Simulation summary

## Ru2InP in Pmmn, no. 59
r2SCAN results
unscreened plasma energy of free electrons: 3.67 eV
least unscreened plasma energy over polarisations: 2.84 eV
lowest plasmon: 19.70 eV
sunlight absorbed by an opaque piece: 52 %
daylight through a 10 nm film: 33 %
width of hyperbolic range: 0.00 eV